First-principles data

Task: estimate the DFT-LDA result for a slab model of the (110) surface of Ta2NbRu2Cu (≈8-Å-thick layer).
Answer: work function 4.4 eV